crystal, space group, case, functional, remark, electron effective mass [m₀], expt.
Au2 K2 Te4 Zr1, C2, -, HLE16, -, 4.33, -
Pt1 Se6 Ti1 Zr1, Cm, -, TM, -, 0.69, -
Cd2 Mn2 S1 Se3, P1, +2.4% strain applied along the [001] axis, TPSS, -, 0.19, -
Au1 In1 Sn1 Te4, I-4, -, r2SCAN, -, 0.07, -
In2 S1 Se1, R3m, -, PBEsol+D3, -, 0.08, -
Li2Lu2Pd2SnSi, R3m, on the lattice of Li2Lu2Pd2SiGe, mTASK, -, 0.41, -
Al2TiO5, Pnnm, -, PBEsol, -, 2.02, -
CH₈N₄O₄S, P-1, -, r2SCAN+rVV10, doubtful, 5.40, -
θ-Al₂O₃, -, "+3.6% [100] uniaxial strain, lateral dimensions fixed", PBEsol, -, 0.36, -
Kr, Fm-3m, under 2 GPa, LDA, -, 0.35, "Kr (solid, Fm-3m) at ambient pressure: electron mass = 0.5 m_e (from Wannier series of methyl iodide impurity, impurity absorption spectra)"
As1 Au2 Cs4 P1, Amm2, -2.4% strain applied along the [100] axis, r2SCAN, -, 0.40, -
Li1 Na1 S4 V2, P-3m1, lattice parameters set to NaLiTa₂S₄ values, r2SCAN+D3(BJ), doubtful: the gap is so narrow that the bands may be inverted, 0.85, -
KNaSr2Cl6, R3, "+2.25% uniaxial strain along [11-20], other dimensions held", PBEsol+D3(BJ), -, 0.43, -
Bi3 Li4 Sb1 Sr4, I4mm, "+1.5% [100] uniaxial strain, lateral dimensions fixed", HSE06, doubtful, 0.51, -
Rb2TaSBr5, I4mm, on the lattice of Cs2TaSBr5, EV93, doubtful, 1.76, -
Pb3F4Br2, P-3m1, -, vdW-DF-cx, -, 0.73, -
Al1 Ga1 Sb2, P3m1, -, TM, -, 0.10, -
LiNbRhGa, F-43m, -, LDA, -, 0.26, -
Se2 Sr2 Te1, I4/mmm, under 1 GPa, LAK, -, 0.34, -
O9 Sr3 Ti2 Zr1, Cmmm, under 6 GPa, LAK, -, 0.70, -
Sr3V2O8, C2, -, SOGGA11, doubtful, 2.52, -
Nb2MoO8, Cmm2, -, r2SCAN, -, 1.53, -
brownmillerite Sr₂In₂O₅, Ima2, -1.6% biaxial strain parallel to (100), r2SCAN, -, 0.32, -
Rb3KCu2P2, Pm, -, HSE06, -, 0.35, -